hybrid DFT (HSE06) predicts that NaBiSn2O6 in C2/m, no. 12 has a theoretical energy band gap of 3.24 eV.